Simulation summary

## K2RuBr2F4 (space group C2/m)
DFT (r2SCAN) results
volume magnetization μ0M: 0.12 T

## Cs2U3S8 (space group C2/m)
r2SCAN+rVV10 results
volume magnetization μ0M: 0.053 T

## Rb₂EuI₄ (space group Pbam, #55)
r2SCAN+rVV10 results
volume magnetization μ0M: 0.25 T

## Mn₂FeSi (space group I4/mmm, #139)
DFT (r2SCAN) results
volume magnetization μ0M: 0.31 T
spin polarization at EF: 39 %

## CoP₄O₁₁ (space group P2₁/c, #14)
r2SCAN+U results
volume magnetization μ0M: 0.17 T

## K₃PaTi₂Te₆ (space group C2/m, #12)
r2SCAN+rVV10 results
volume magnetization μ0M: 0.12 T
spin polarization at EF: 100 %

## CoNpF₆ (space group R3̄m, #166)
r2SCAN+U results
volume magnetization μ0M: 0.47 T

## C₃₀H₁₆CuN₆O₂ (space group P1̄, #2)
r2SCAN+rVV10 results
volume magnetization μ0M: 0.021 T

## MnNpBr₅ (space group C2/c, #15)
r2SCAN+U+rVV10 results
volume magnetization μ0M: 0.42 T

## TlMgTiBr₆ (space group Cc, #9)
r2SCAN+U+rVV10 results
volume magnetization μ0M: 0.041 T

## TiFe₁₄Al (space group Cmmm, #65)
DFT (r2SCAN) results
volume magnetization μ0M: 2.05 T
spin polarization at EF: -28 %

## Sc₅Nb (space group Cmmm, #65)
DFT (r2SCAN) results
volume magnetization μ0M: 0.041 T
spin polarization at EF: 19 %

## MgPaUO₆ (space group P3̄1c, #163)
DFT (r2SCAN) results
volume magnetization μ0M: 0.096 T

## Sr11LaFe6Mo6O36 (space group P1)
r2SCAN+U results
volume magnetization μ0M: 0.14 T

## Ba₈In₂Sn (space group C2/m, #12)
DFT (r2SCAN) results
volume magnetization μ0M: 0.045 T
spin polarization at EF: 90 %

## NiIr2Cu (space group C2/m)
DFT (r2SCAN) results
volume magnetization μ0M: 0.34 T
spin polarization at EF: -9 %